{"formula": "SnSi3Ge2C2", "sg": "Cm", "xc": "DFT-PBEsol", "remark": "doubtful: the cell and its end members may not have kept one structure", "alloy formation enthalpy from the Cm parent compounds SnSi₃Ge₄ and SnSi₃C₄ [meV atom⁻¹]": 39.59}
{"formula": "CoTiO3", "sg": "R-3", "case": "(0001) surface, 4.6 Å film", "xc": "DFT-PBEsol", "magnetic moment per atom [Bohr magnetons per atom]": 0.6}
{"formula": "ordered Al₀.₅Ga₀.₅N", "sg": "Cm", "case": "neutral vacant Ga site, (11-20) biaxial strain ε = -1%, 32-atom cell, relative to the pure elements", "xc": "AM05", "remark": "doubtful: it includes the strain energy of another functional's geometry", "E_form [eV]": 7.7}
{"formula": "Ga₃V₃N₈", "sg": "Pm", "case": "Si at the N position (site 3 of 8), 1-in-16 replacement", "xc": "DFT-PBEsol", "remark": "doubtful", "largest local spin magnetic moment μ_spin [μB]": 0.953}
{"formula": "SbOBr₃", "sg": "C2/m", "xc": "rVV10", "remark": "doubtful: the average over energy may be far from the value at the Fermi level itself, and can even change the other way", "near-Fermi-level density of states (DOS, window half-width ≈ 0.4 eV) [states/eV per atom]": 0.414}
{"formula": "InAlSe2", "case": "sheet", "xc": "DFT-PBEsol", "remark": "doubtful", "EA [eV]": 4.4}
{"formula": "rutile SnO₂", "case": "P at the O position, 1-in-16 replacement", "xc": "DFT-PBEsol", "cell spin magnetic moment [μB]": 0.969, "largest local spin magnetic moment μ_spin [μB]": 0.367}
{"formula": "D03 Fe₃Al", "case": "(110) surface, 4.0 Å thin film", "xc": "DFT-PBEsol", "⟨dNN⟩ [Å]": 2.382, "distance between the top and bottom atomic planes of the slab [Å]": 2.323, "minimum atomic pair distance r_min [Å]": 2.333}
{"formula": "ordered Hf₀.₂Zr₀.₆Ti₀.₂N", "sg": "R3m", "case": "neutral vacant N site (site 2 of 5), supercell of 40 atoms", "xc": "DFT (LDA)", "near-Fermi-level density of states (DOS, window half-width ≈ 0.4 eV) [states/eV per atom]": 0.341}
{"formula": "ordered Sn₀.₅Ge₀.₅", "sg": "P-3m1", "case": "(10-10) surface, hydrogen-terminated film, 11.1 Å thick", "xc": "r2SCAN+D3(BJ)", "workfunction [eV]": 4.3}
{"formula": "α-Sc", "case": "(10-11) surface, 5.0 Å thin film", "xc": "DFT (LDA)", "remark": "doubtful: it includes the strain energy of another functional's geometry", "surface formation energy [J/m2]": 1.3}
{"formula": "CaAlSi", "case": "film with its surfaces parallel to the (11-20) planes, around 10 Å in thickness, indices relative to the ordered structure's axes, outermost Ca exchanged for Ba", "xc": "MS2", "near-Fermi-level density of states (DOS, window half-width ≈ 0.2 eV) [states/eV per atom]": 0.445}
{"formula": "InSbTe3", "sg": "R3m", "case": "sheet, 2 layers", "xc": "DFT (LDA)", "remark": "doubtful", "near-Fermi-level density of states (DOS, window half-width ≈ 0.2 eV) [states/eV per atom]": 0.130}
{"formula": "AlPb", "sg": "C2/m", "case": "(100) surface, 15.8 Å thin film", "xc": "DFT-PBEsol", "surface formation energy [J/m2]": 0.5}
{"formula": "Al₂O₃", "case": "film with its surfaces parallel to the (0001) planes, approximately 9 Å thick, with Sc on the outermost Al sites", "xc": "DFT-PBE", "EA [eV]": 1.1}
{"formula": "RuC₂", "sg": "Pmmn", "xc": "DFT-PBEsol", "formation enthalpy [eV per atom]": 0.5}